First-principles data

We ran r2SCAN+rVV10 with HSE06 band edges on the trirutile MgSb$_{2}$O$_{6}$(001)/trigonal SnSe$_{2}$(0001) interface and found that its valence band offset E$_{v}$(MgSb$_{2}$O$_{6}$) − E$_{v}$(SnSe$_{2}$) is -1.32 eV and its conduction band offset E$_{c}$(MgSb$_{2}$O$_{6}$) − E$_{c}$(SnSe$_{2}$) is 0.680 eV.
When R-3 CaMgC2O6(10-14) on R-3m Ba2PCl(01-12) is calculated with r2SCAN+rVV10 with HSE06 band edges, the valence band offset E$_{v}$(CaMgC$_{2}$O$_{6}$) − E$_{v}$(Ba$_{2}$PCl) is -4.11 eV and the conduction band offset E$_{c}$(CaMgC$_{2}$O$_{6}$) − E$_{c}$(Ba$_{2}$PCl) is 1.27 eV.
We ran r2SCAN+rVV10 with HSE06 band edges on P-3m1 ZrS2(0001) on P41212 MgAs4(100) and found that its valence band offset E$_{v}$(ZrS$_{2}$) − E$_{v}$(MgAs$_{4}$) is -0.832 eV and its conduction band offset E$_{c}$(ZrS$_{2}$) − E$_{c}$(MgAs$_{4}$) is -0.564 eV.
When the rock-salt CdO(100)/monoclinic BiVO$_{4}$(010) interface is calculated with r2SCAN+rVV10 with HSE06 band edges, the valence band offset E$_{v}$(CdO) − E$_{v}$(BiVO$_{4}$) is 0.957 eV and the conduction band offset E$_{c}$(CdO) − E$_{c}$(BiVO$_{4}$) is -1.30 eV.